MoN (space group No. 62), vanadium diffusing by the vacancy mechanism, on the Mo site, paired with a V_Mo, axes b < c < a
functional: RPBE on r²SCAN geometries
μ(V) in the lowest-energy state: 0.75 μB

WN (space group No. 221), vanadium interstitial migration
functional: RPBE on r²SCAN geometries
μ(V) in the lowest-energy state: 0.51 μB